Ni2ScGeO6 [P1] by r2SCAN+U -> TN 90 K, MFA critical temperature Tc 139 K, Curie–Weiss temperature 58 K, magnon bandwidth 89 meV, fastest spin-wave speed 7.8 km s⁻¹, minimum spin-wave velocity 5.6 km s⁻¹